Simulation summary

crystal  system  functional  remark  mean ICOHP of the intact back bonds to Ti before the modification (lifted surface O bonded to 2 H of the added atoms) [eV]  mean ICOHP of the intact back bonds to Ti after the modification (lifted surface O bonded to 2 H of the added atoms) [eV]
fluorinated anatase TiO2(101), with 5.2 terminal F and 5.2 bridging F per nm², after adsorbing 3.4 HF per nm²  1.16 nm² cell  r2SCAN+rVV10  a rebuilt layer, which a real surface needn't reach; from a provisional projection  -3.85  -2.90